Calculated properties

compound & symmetry & method & remark & longitudinal sound velocity v$_l$ (polycrystalline) [km/s] & aggregate shear-wave velocity V$_S$ [km/s] & elastic Debye temperature θ$_D$ [K] & measured \\
\hline
zincblende boron monophosphide & F$\bar{4}$3m, cubic & DFT (PBEsol) & - & 11.36 & 7.380 & 1066 & Debye temperature = 982 K \\
RuRhGaGe & F$\bar{4}$3m, cubic & MACE-MPA-0 (machine-learned potential) & - & 5.370 & 2.457 & 342.7 & - \\
TiZn6Rh & Fm-3m & PET-OMat-S (machine-learned potential) & - & 4.733 & 2.208 & 303.0 & - \\
Ba$_2$AlAsO$_6$ & Fm$\bar{3}$m, cubic & MACE-MPA-0 (machine-learned potential) & - & 6.364 & 3.459 & 497.6 & - \\
Sr$_2$Ca$_4$TeSe$_5$ & C2/m, monoclinic & DFT (PBEsol) & doubtful: it relaxed to a cell whose proportions differ from the given one's by over 8% & 4.539 & 2.677 & 291.9 & - \\
Ca$_2$HgSi & Fm$\bar{3}$m, cubic & hybrid DFT (HSE06) & - & 4.140 & 2.540 & 284.2 & - \\
Cu$_{10}$AgAu & C2/m, monoclinic & DFT (PBEsol) & - & 4.697 & 2.226 & 323.1 & - \\
LuGaB$_2$O$_6$ & R$\bar{3}$, rhombohedral & DFT (r2SCAN) & - & 7.018 & 3.773 & 583.9 & - \\
Li$_3$Lu$_3$ZnAg$_2$ & P$\bar{6}$, hexagonal & DFT (PBEsol) & - & 3.119 & 1.418 & 175.3 & - \\
SrInGaSe$_4$ & I222, orthorhombic & DFT (PBEsol) & - & 3.333 & 1.919 & 211.3 & - \\
TiV2Ru & F-43m & PET-MAD-S 1.6 (machine-learned potential) & - & 5.582 & 2.592 & 360.9 & - \\
PbCdSn$_2$TeSe$_3$ & Pmmm, orthorhombic & DFT (PBEsol) & - & 3.562 & 1.910 & 211.9 & - \\
ordered In$_{0.4}$Al$_{0.6}$As & Imm2, orthorhombic & DFT (PBEsol) & - & 4.903 & 2.716 & 308.9 & - \\
Na$_3$AsSe$_4$ & I$\bar{4}$3m, cubic & PET-OMAD-S+D3(BJ) (machine-learned potential) & - & 3.189 & 1.721 & 203.3 & - \\
V$_3$P & Pm$\bar{3}$n, cubic & PET-MAD-S 1.6 (machine-learned potential) & - & 7.179 & 4.124 & 594.0 & - \\
ZnPtSb & F-43m & PET-MAD-S 1.6 (machine-learned potential) & - & 3.470 & 1.419 & 177.1 & - \\
Ta$_4$Mo & C2/m, monoclinic & DFT (PBEsol) & - & 4.418 & 2.069 & 269.0 & - \\
HfZr$_2$As$_4$ & I$\bar{4}$2d, tetragonal & DFT (PBEsol) & - & 5.144 & 2.901 & 362.1 & - \\
ordered Ga$_{0.625}$Al$_{0.375}$Sb$_{0.875}$As$_{0.125}$ & Pm, monoclinic & PET-OMAD-S (machine-learned potential) & - & 4.202 & 2.377 & 259.2 & - \\
AgAuGa$_2$Se$_4$ & P2/m, monoclinic & PBEsol+D3 & - & 2.054 & 1.040 & 115.4 & - \\
ordered Ba$_{0.5}$Sr$_{2.5}$MgAg$_2$ & I4/mmm, tetragonal & DFT (PBEsol) & - & 3.074 & 1.658 & 175.2 & - \\
LuTi$_2$Al$_3$Ga & Fmm2, orthorhombic & DFT (PBEsol) & - & 5.827 & 3.453 & 439.9 & - \\
Zn2CdHgS3Se & Pm & DFT (PBEsol) & - & 4.106 & 2.000 & 236.3 & - \\
ordered Cs$_{1.5}$Rb$_{0.5}$NiO$_2$ & Amm2, orthorhombic & DFT (PBEsol) & - & 2.970 & 1.513 & 173.5 & - \\